| Compound | Symmetry | Method | Remark | Formation energy from the elements [eV per atom] |
|---|---|---|---|---|
| CuCoIrNb | F-43m, cubic | DFT (PBEsol) | - | -0.18 |
| RhW2Ta | Fm-3m, cubic | RPA@PBEsol | doubtful: it includes the strain energy of another functional's geometry | 0.18 |
| Rb2InBr4Cl | I4mm | HSE06 hybrid DFT | - | -1.53 |
| Cd5S3Te2 | Imm2, orthorhombic | r2SCAN meta-GGA | - | -0.68 |
| AlPt6Zr | P4/mmm, tetragonal | DFT (PBEsol) | - | -0.90 |
| Hf5TeS3 | Cm | PET-MAD-S 1.6 (machine-learned potential) | - | -1.11 |
| W3TaS7Te | P3m1, trigonal | DFT-LDA | doubtful: it includes the strain energy of another functional's geometry | -0.91 |
| CuNiRh6 | C2/m, monoclinic | r2SCAN meta-GGA | - | 0.02 |
| Ni3YB2 | P6/mmm, hexagonal | RPA@r2SCAN | - | -0.42 |
| Ni3Ru3IrMo | P-4m2, tetragonal | MACE-MPA-0 (machine-learned potential) | - | 0.02 |
| CuIrTi6 | Pm-3, cubic | SevenNet-l3i5 (machine-learned potential) | - | -0.35 |
| Al3Mg3Ti2 | Pmmm, orthorhombic | mBEEF | doubtful: it includes the strain energy of another functional's geometry | -0.17 |